First-principles data

According to RPBE//r2SCAN+rVV10, the reaction O-InMe2* → O-In(CH2)* + CH4 (hydrogen transfer between ligands; following O-H* + InMe3 → O-InMe2* + CH4; the grafted In is bonded to one O and one OH of the surface) on α-cristobalite SiO2(101) with single silanols (one OH per surface Si) at 4.9 per nm² (1.63 nm² surface cell) (remark: not checked against measurements) has a reaction energy to the separated products at the best site found of 1.92 eV.
At the harmonic transition-state theory on optB88-vdW//rev-vdW-DF2 level, the reaction Al(EtCp)(CH3)2* → Al(CH3)2* + (EtCp)* on Al-terminated Ni2Al3(10-11) (remark: the same calculation in rev-vdW-DF2 missed its lab check on barriers; an adsorbate's ring lies on the surface, and has nearly left its metal) shows a log10(k_1/s⁻¹), forward step, T = 200 °C of 9.4, a log10(k_1/s⁻¹), forward step, T = 300 °C of 9.8 and a log10(k_1/s⁻¹), forward step, T = 400 °C of 10.1.
According to r2SCAN + T-matrix and Boltzmann transport, interstitial F in wurtzite GaN (P63mc) (charge +1, no free-carrier scattering, 1e20 defects/cm³, 300 K, relaxation-time approximation) (remark: this method missed its lab check on dopants that give free carriers; the defect's scattering is probably a little low; rough, as an atom is too loosely held to be harmonic; its structure depends on the supercell's size) has a frequency at which the cumulative κ_L reaches 50% of its total of 2.9 THz and a cutoff phonon mean free path for 50% accumulation of κ_lat of 270 nm.
According to G0W0@ωB97X-D3(BJ)//ωB97X-D3(BJ), gaseous guan (name: the neutral radical of the N,N'-diisopropyl-2-dimethylamidoguanidinato ligand) (remark: not checked against measurements) has a vertical ionization energy from occupied level 7 (counted from the HOMO, degenerate levels as one) of 12.2 eV, a vertical ionization energy from occupied level 8 (counted from the HOMO, degenerate levels as one) of 12.5 eV, a vertical ionization energy from occupied level 9 (counted from the HOMO, degenerate levels as one) of 13.0 eV, a vertical ionization energy from occupied level 10 (counted from the HOMO, degenerate levels as one) of 13.2 eV, a vertical ionization energy from occupied level 11 (counted from the HOMO, degenerate levels as one) of 13.5 eV and a vertical ionization energy from occupied level 12 (counted from the HOMO, degenerate levels as one) of 13.6 eV.
According to HSE06 on r2SCAN+rVV10 geometries, a stack of two identically oriented MgI2 monolayers arranged as AbC AbC (site order: bottom to top, uppercase = anion) (remark: not checked against measurements) has a valence band edge E_v at the zone centre relative to the vacuum above the top surface of -7.035 eV, a fraction of the VBM probability density in layer 1 from the bottom of 50 %, a fraction of the VBM probability density in layer 2 from the bottom of 50 %, a CBM at M vs. vacuum (top surface) of -2.490 eV, a CBM weight on layer 1 from the bottom of 50 % and a CBM weight on layer 2 from the bottom of 50 %.
According to HSE06 band edges on the r2SCAN+rVV10 line-up, a shorted Pt(111)/w-Al0.67Sc0.33N(0001)/Pd(111) stack, listed bottom/film/top (8 cation planes thick, ordered alloy with zigzag chains of the rarer cation, fcc Pt and fcc Pd strained to fit the film, abrupt single-domain model, polarized away from the top interface) (remark: this method missed its lab check) has an n-type SBH (polarization away from the interface) of 2.39 eV, a Schottky barrier for electrons Φ_Bn (P toward the contact) of 2.49 eV, an E_F − E_V at the interface that the polarisation points away from of 1.82 eV and a hole Schottky barrier height with polarization pointing toward the interface of 1.72 eV.
According to DFT (PBEsol), a Pt cluster with 5 atoms on θ-TaN(0001), the next N sites being fully occupied by NH (lowest-energy 2D structure, lying flat) (remark: a lower flat form between the capping groups may have been missed; an idealized termination) has a shortest Pt-Pt bond length in the cluster of 2.41 Å, a nearest-neighbor distance to a surface H atom of 2.04 Å, a Q_Bader of the cluster of -0.67 e, a Hirshfeld net spin population N↑ − N↓ of the cluster of 1.4 μ_B and a metal–support adhesion energy of the whole cluster, with the free cluster held in its adsorbed shape (positive if bound) of 1.89 eV.
At the LAK on r2SCAN geometries level, an O atom (bonded to 2 In and 2 Zn; 2.90 Å from the defect) at an O vacancy holding one H (charge +1; as H on metal; the missing O was bonded to 3 In and 1 Zn; nearest metals Zn at 1.9 Å, In at 2.1 Å, In at 2.2 Å, In at 2.8 Å and Zn at 3.0 Å) in amorphous multicomponent oxide with In, Ga and Zn cations in a mole ratio of 5:1:3 (remark: such values missed their lab check; a learned potential made the glass) shows a ¹⁷O NMR quadrupolar coupling parameter C_Q of 4.17 MHz.
At the RPBE on rescaled r2SCAN geometries level, iodine trapped by the carbon vacancy in TiC (titanium carbide) (Fm-3m) (I with 6 Ti and 12 C neighbors) (remark: not checked against measurements; the small cell strains the interstitial, raising its energy; the small cell strains the trapped impurity, raising its energy) shows an interstitial I–vacancy binding energy without zero-point correction (positive = attractive) of 3.33 eV and a zero-point-corrected vacancy binding energy E_bind of interstitial I (ZPE from r2SCAN, positive when binding is favorable) of 3.33 eV.
At the r2SCAN+rVV10 level, an isolated S adatom on Al(110) shows a closest Al separation at the diffusion saddle point (lowest-barrier hop) of 2.34 Å, a h_TS of the easiest hop (zero at the clean surface's outermost atom) of 1.05 Å, a Bader charge in the transition state (TS) of the easiest hop of -1.63 e and a magnitude of the adatom's Hirshfeld magnetic moment (spin only) at the easiest hop's transition state of 0.00 μ_B.
According to r2SCAN+rVV10, layered hexagonal (held flat) AlN with Zn on 8.33% of the cation sites and Hf on 8.33% of the cation sites (clamped to the wurtzite phase's (0001) plane at +1% biaxial strain, one quasi-random Al40Zn4Hf4N48 cell) has an average Bader charge of Al of 2.52 e, an average Bader charge of Zn of 1.13 e, an average Bader charge of Hf of 2.33 e and an average Bader charge of N of -2.39 e.
According to HSE06 ΔSCF, an Al atom (bonded to 5 O at 1.85 to 1.93 Å; 2.3 Å from the defect's centre; 0.7 Å into the amorphous Al2O3 from the interface) at an O vacancy (charge 0; 0.4 Å into the amorphous Al2O3 from the interface) in a stack of amorphous Al2O3 film on amorphous In3GaZn2O8 (remark: atoms' shifts narrowly missed their lab check; one small model of the interface; the frozen core made Al's shifts 12% off in test molecules) has an E_B − ⟨E_B⟩ for Al 2p (average taken inside the amorphous Al2O3 without the defect) of 0.51 eV.
According to r2SCAN meta-GGA, an O atom (bonded to 2 Ga and 1 Zn; 2.99 Å from the defect) at an O vacancy (charge 0; the missing O was bonded to 2 Ga and 2 Zn; nearest metals Ga at 1.6 Å, Ga at 1.8 Å, Zn at 2.5 Å, Zn at 2.6 Å and Zn at 2.8 Å) in amorphous ternary oxide containing gallium and zinc in a mole ratio of 2 to 1 (remark: not checked against measurements; a learned potential made the glass; with the core hole its sign may differ) has an O 1s binding energy shift in the initial-state approximation, relative to the O mean in the pristine film of -0.04 eV and an initial-state oxygen 1s core-electron binding energy minus that of the same atom without the defect of 0.28 eV.
According to LC-ωPBE-D3(BJ)/SMD//B3LYP-D4, the aqueous cleavage of the Mo-O bond of MoO2(OH)-OMoO2OH (a cluster model of MoO3) by water (2 further explicit waters, in pure water, hydrolysis) (remark: this method missed its lab check; includes the metal's uptake of water; the metal may hold too few waters; forms with a further bridge, which can be much lower, were left out) has a G(reactant complex) − G(separated reactants) at 25 °C of -3.4 kJ/mol, a relative Gibbs free energy of the Mo–O cleavage TS at 25 °C (separated reactants = 0) of 38.1 kJ/mol and a G_rel of the product complex (25 °C, reference: infinitely separated reactants) of 17.3 kJ/mol.
At the RPBE level, diffusion of the Ti self-interstitial along the coincidence interface of C54 TiSi2(001) with N-terminated wurtzite AlN(000-1) (surface cells 4:9, twist θ = 0.1°, ε(AlN) = 2.5% and 1.9%, a < b < c) (remark: the same calculation in r2SCAN missed its lab check; an idealized interface; the defect's lowest form includes an antisite, and might come apart) shows a defect segregation energy with respect to bulk TiSi2 (negative = bound) of -2.97 eV.
At the r2SCAN meta-GGA level, Zn on B's site in TiB2 (P6/mmm) shows a QTAIM atomic charge q(Zn) of -0.60 e, a local magnetic moment on Zn of 0 μ_B, a defect relaxation volume of 10.3 Å^3, a minimum Zn-B distance of 1.92 Å and a minimum Zn-Ti distance of 2.45 Å.
According to DD-PBE0 on HSE06 geometries, a complex of Cu replacing Zn and Na replacing Zn in wurtzite zinc oxide (charge 0, spin 1, about Cs symmetry, nucleus: Zn with 4 O at 1.95 to 2.04 Å, 3.23 Å from the atom with the most spin, mean of 2 alike) has a quadrupole coupling constant of ⁶⁷Zn of 12.3 MHz and a site spin magnetisation (Voronoi-cell integration) of 0.005 electrons.
According to rev-vdW-DF2, the reaction MoH2Cp2* → MoH2(Cp)* + (Cp)* on Mo(321) precovered with 6.6 CO per nm² (surface cell area 1.67 nm²) (remark: this method missed its lab check on clean surfaces' barriers; an adsorbate's ring lies on the surface, and has nearly left its metal; the barrier may be too high, as the path starts above the reactants' lowest state) has a barrier height from the adsorbed reactant to the transition state of 0.48 eV.
According to optB86b-vdW on r2SCAN geometries, Mg replacing Mo in MoP (molybdenum phosphide) (P-6m2) (chemical potentials bounded by the elemental phases or spontaneous vacancy formation, competing compounds not considered) (remark: not checked against measurements) has a Mg impurity formation energy in the Mo-rich limit, referenced to bulk Mg of 1.55 eV and a Mg impurity formation energy in the P-rich limit, referenced to bulk Mg of 0.18 eV.
According to r2SCAN on r2SCAN+rVV10 geometries, Se-doped 2H-WS2 (P63/mmc) with 2.08% of S sites substituted (7.7×10²⁰ cm⁻³) (layered bulk, periodic dopants (q = 0), undoped r2SCAN+rVV10 cell, w/o SOC) (remark: not checked against measurements) has an Ω_cell × rms electron–dopant matrix element M_kk′ for k and k′ 0.66 Å⁻¹ apart at 0.00 eV from the band edge of 6 eV Å³.
According to RPBE//r2SCAN+rVV10, the reaction Zr* + 4 F* + 4 Ga(NMe2)3(g) → Zr vacancy + Zr(NMe2)4(g) + 4 GaF(NMe2)2(g) at a top Zr atom (originally bonded to 6 F) on ZrF4 in amorphous form (1.39 nm² surface cell) (remark: r2SCAN+rVV10 missed its lab check on which materials etch; one site of one small amorphous model) has an overall reaction energy per removed atom of 3.03 eV.
At the ωB97M-V/SMD//B3LYP-D4 with no outer waters level, the [Hg(NO3)2(H2O)4] species in an aqueous medium (distorted octahedral, singlet, ligand bound by 2 O; ligand, in any protonation state: nitrate) shows an intrinsic atomic orbital partial charge on mercury of 1.52 e, a mean IAO group charge of a coordinated NO3 unit of -0.86 e, an average H2O ligand charge (IAO) of 0.05 e and an IAO partial charge of the most positively charged hydrogen atom of 0.433 e.
At the r2SCAN+rVV10 level, the reaction O-H* + O-TaCl4* → (O)2TaCl3* + HCl (later ligand exchange; following O-H* + TaCl5 → O-TaCl4* + HCl; the grafted Ta is bonded to one O and one OH of the surface) on OH-covered a-InGaZnO4 with 6.9 OH sites per nm² (1.16 nm² supercell) (remark: one patch of a glass that a learned potential made) shows a ZPE correction to the forward activation energy of -0.15 eV and a ΔZPE (reactants → separated products) of -0.15 eV.
At the r2SCAN molecular dynamics level, the recoil ejection of HfCl from the surface of reconstructed bare monoclinic HfO2(001) with 2.8 nm⁻² of O sites then each taken by 2 Cl (E_kick = 17.78 eV away from the surface along its normal, on HfCl as a whole incl. bridging ligands, single run, 4 Hf-O, 1 Hf-Cl and 1 Cl-Hf anchoring bonds, Hf 3.39 Å below the topmost atom, 1.06 nm² cell, 0 K, fragment tracked as kicked atoms with attached ligands, dissociated ones removed) (remark: may be off, as the trajectory didn't conserve energy well) shows a normal kinetic energy of the departing fragment at 141.91 fs of 2.80 eV, a normal kinetic energy of the departing fragment at 174.72 fs of 2.76 eV, a normal kinetic energy of the departing fragment at 204.72 fs of 2.97 eV, a normal kinetic energy of the departing fragment at 237.72 fs of 2.85 eV, a normal kinetic energy of the departing fragment at 267.72 fs of 2.41 eV and a normal kinetic energy of the departing fragment at 305.36 fs of 1.49 eV.